{"formula": "amorphous indium gallium oxide with an atomic In:Ga ratio of 1:5", "case": "O atom (bonded to 2 Ga; to 3 Ga without the defect; 2.46 Å from the defect) at an O vacancy holding one H (charge -1; as H on metal; the missing O was bonded to 3 Ga; nearest metals Ga at 1.7 Å, Ga at 1.8 Å, Ga at 2.2 Å, In at 3.2 Å and Ga at 3.4 Å)", "xc": "LAK on r2SCAN geometries", "remark": "such values missed their lab check; a learned potential made the glass; metals trap two of the electrons, and in HSE06 such forms are almost never as stable as charge +1", "quadrupole coupling C_Q of ¹⁷O [MHz]": -4.69}
{"formula": "amorphous In-Ga-Zn-O (In:Ga:Zn = 2:3:1)", "case": "O atom (bonded to 2 In and 2 Zn; 2.67 Å from the defect) at an O vacancy (charge +2; the missing O was bonded to 2 Ga and 1 Zn; nearest metals Zn at 2.2 Å, In at 2.5 Å, Ga at 2.7 Å, Ga at 3.0 Å and Zn at 3.2 Å)", "xc": "DFT (r2SCAN)", "remark": "such values missed their lab check; a learned potential made the glass", "quadrupole coupling C_Q of ¹⁷O [MHz]": 3.91, "field-gradient asymmetry η": 0.39}